Computed values

Q: What does r²SCAN give for TiWSi₃C₅ (P3m1) (-0.8% [11-20] uniaxial strain) (remark: doubtful: the cells may differ in a second way, such as a distortion that only some of them made, so their differences needn't come from the stated change)?
A: The density of states within about 0.2 eV of the Fermi energy is 0.241 states/eV per atom, the ΔE vs. the undeformed cell is -0.864 meV atom⁻¹ and the uniaxial normal stress (compression negative) is -1.344 GPa.

Q: What does GGA-PBEsol give for ZnCuNb (P-6m2)?
A: The density of states within about 0.2 eV of the Fermi energy is 0.631 states/eV per atom, the ⟨vF⟩ is 3.365 10⁵ m/s, the VRH shear modulus G is 72.03 GPa, the Young's modulus E in the Hill approximation is 188.2 GPa, the single-crystal elastic constant C11 is 290.9 GPa and the single-crystal elastic constant C12 is 104.1 GPa.

Q: What does BEEF-vdW give for SnHfSe₂Te₂ (Pm)?
A: The density of states within about 0.2 eV of the Fermi energy is 0.278 states/eV per atom.

Task: estimate the HSE result for NbGe (P213).
Answer: density of states within about 0.2 eV of the Fermi energy 0.315 states/eV per atom

Task: estimate the HSEsol result for Ga₃PtY₃Si₂ (P-62m).
Answer: density of states within about 0.2 eV of the Fermi energy 0.345 states/eV per atom

Q: What does BEEF-vdW give for Ti₂W₂Ta (I4/mmm)?
A: The density of states within about 0.2 eV of the Fermi energy is 1.391 states/eV per atom.

Task: estimate the r²SCAN result for Al₂NP (P-4m2) (remark: doubtful: the average over energy may be far from the value at the Fermi level itself, and can even change the other way).
Answer: density of states within about 0.2 eV of the Fermi energy 0.088 states/eV per atom

Task: estimate the MS2 result for Ru₅Ti₃ (P-6m2).
Answer: density of states within about 0.2 eV of the Fermi energy 1.264 states/eV per atom